DFT results

Crystal & Space group & Method & First-step nickel uptake by weight of starting material [%] \\
\hline
tungsten ruthenium carbide (W$_6$RuC$_7$) & P$\bar{6}$, No. 174 & r2SCAN & 109.4 \\
tantalum tungsten carbide (TaWC$_2$) & P$\bar{6}$m2, No. 187 & r2SCAN & 7.5 \\